First-principles data

compound  space group  theory  remark  result
AgBiBr4  P2/m  r2SCAN+rVV10 shifted to the HSE06 gap  -  n(0) 2.23; high-frequency dielectric constant 4.98; optical constant n at 589 nm 2.35; zero-frequency electronic birefringence Δn(0) 0.074; birefringence value (Δn) at λ = 589 nm 0.102; threshold energy for direct absorption of 1 per micrometer 3.04 eV
Zr2RhIrGe2  Pmc21  DFT-r2SCAN  -  computed band gap 0.00 eV
Rh3IrPt4  I4/mmm  DFT-r2SCAN  metallic, and in good metals electrons carry most of the heat  B/G ratio 2.43; longitudinal sound velocity vL 4.94 km s⁻¹; shear-wave speed cs 2.55 km s⁻¹; average sound velocity 2.85 km s⁻¹; Debye temperature θD 348 K; lower limit of lattice thermal conductivity 0.94 W/m·K
C2S2Cl4  P21/c  r2SCAN+rVV10  -  B/G ratio 1.96; longitudinal sound velocity vL 2.97 km s⁻¹; shear-wave speed cs 1.64 km s⁻¹; average sound velocity 1.82 km s⁻¹; Debye temperature θD 195 K; lower limit of lattice thermal conductivity 0.45 W/m·K
Mn13Fe2  P-1  DFT-r2SCAN  -  formation enthalpy 0.04 eV per atom
TiTaGe2Sb2  P4mm  DFT-r2SCAN  -  formation enthalpy -0.34 eV per atom
Rb3CeU2Se6  C2/m  r2SCAN+rVV10 shifted to the HSE06 gap  -  n(0) 2.62; high-frequency dielectric constant 6.85; optical constant n at 589 nm 2.01; zero-frequency electronic birefringence Δn(0) 0.594; birefringence value (Δn) at λ = 589 nm 0.351; threshold energy for direct absorption of 1 per micrometer 1.04 eV
W(PO4)F  C2/c  r2SCAN+U  -  total magnetic moment per atom 0.00 μB per atom
La3YNi4  Pmm2  DFT-r2SCAN  -  Fermi-level DOS projected onto La 5d orbitals (per eV per La atom) 0.84; Fermi-level DOS projected onto La 4f orbitals (per eV per La atom) 0.082; Fermi-level DOS projected onto Y 4d orbitals (per eV per Y atom) 0.74; Fermi-level DOS projected onto Ni 3d orbitals (per eV per Ni atom) 0.29
Ti3Co2Ni  P4/mmm  DFT-r2SCAN  -  mean Bader charge on titanium atoms 1.32 e; mean Bader charge on cobalt atoms -1.30 e; mean Bader charge on nickel atoms -1.36 e
ScPd8Sn2  Immm  DFT-r2SCAN  -  number of electrons in occupied 3d states per Sc atom 1.6; occupied Sc 3d band centre relative to EF -2.72 eV; number of electrons in occupied 4d states per Pd atom 9.4; occupied Pd 4d band centre relative to EF -2.91 eV; number of electrons in occupied 5s states per Sn atom 1.4; occupied Sn 5s band centre relative to EF -8.05 eV
Ti4CrRu3  P4/mmm  DFT-r2SCAN  -  V/N 14.4 A^3/atom
La2AuInSe5  Cmc21  r2SCAN+rVV10  -  formation enthalpy -1.46 eV per atom
Sc2C  Cmcm  DFT-r2SCAN  -  formation enthalpy -0.49 eV per atom
Li5Br4Cl  P3m1  DFT-r2SCAN  -  electron effective mass m* 0.63 m₀
NiCu  P-6m2  DFT-r2SCAN  -  ε2^inter(0.5 eV) 54; ε2^inter(0.75 eV) 44; ε2^inter(1 eV) 35; ε2^inter(1.25 eV) 30; ε2^inter(1.5 eV) 28; ε2^inter(2 eV) 21